tantalum at the coincidence-lattice interface of iridium (111) with the oxygen-terminated (0001) face of α-quartz SiO$_2$, areal solute density 1/0.83 nm⁻², commensurate 13:4 surface cells, θ = 13.9°, ε(SiO$_2$) = -0.4%, -0.4%
functional: RPBE
remark: the same calculation in r2SCAN missed its lab check; an idealized interface, with no sites tried inside the SiO2; the partner has distorted; may depend strongly on the coverage; the fracture surfaces are metastable; the bare oxygen-rich face may have a lower form
Rice-Wang change in the work of separation per solute atom (negative if embrittling) (solute on the Ir fracture surface): 1.30 eV